Calculations on a Xe atom (no bond to the surface) of reacted XeF2 (split into Xe (with no bond to the surface) and 2 × F (on Ge)) on Ge(100)-(2×1):H,OH with one of each on every dimer and all OH along the same edge of the row (at a coverage of 0.78/nm²) with r2SCAN ΔSCF on r2SCAN+rVV10 geometries (remark: its lab check passed, but had no case like this; other products may be lower) yield a core-level Xe 3d5/2 binding energy (from the vacuum level of the adsorbate-free surface, calibrated to one measured line) of 675.09 eV.